Calculated properties

zirconium platinum selenide (ZrPt2Se6) in #164 by PBE+D3(BJ) → unit cell dimension a 3.742 Å, c lattice constant 15.89 Å, D_calc 8.229 g/cm3, average nearest-neighbour interatomic distance 2.575 Å, min. Se–1NN distance 2.513 Å, distance from Se to its farthest first-shell neighbor 2.694 Å
SbGaSe2Te in R3m by PBE+D3(BJ) → unit cell dimension a 3.934 Å, c lattice constant 28.16 Å, D_calc 6.296 g/cm3, average nearest-neighbour interatomic distance 2.760 Å